Simulation summary

Compound & Space group & Functional & Result \\
\hline
monoclinic LaMg2MnGaP4 & P21/c, monoclinic & r²SCAN+rVV10 & net spin moment 0.00 μB/atom \\
hexagonal Co3Ru & P-6m2, hexagonal & r2SCAN & G-modulus 112 GPa; Young's modulus (Y) 292 GPa \\